Computed values

[r²SCAN+rVV10] porous low-k organosilicate glass (SiCOH) with two methyl groups per three Si atoms (simulated as Si27C18O45H54), reaction Si-O + H2O → Si-OH + H-O of one molecule with one Si-O bond, at one 1.61 Å bond picked for a low transition state, with the attacked Si bonded to 4 O, and the leaving O to 2 Si at an angle of 148° to the bond, with the molecule beside it, before it reacts (remark: the glass is a bond-switching model): Si(attacked)–O(leaving) distance = 1.61 Å, internuclear distance r between the attacked silicon and the oxygen of the attacking molecule = 3.29 Å, internuclear distance r from the transferred H to the O of the attacking molecule = 0.97 Å, distance between the leaving O and the transferred H = 3.10 Å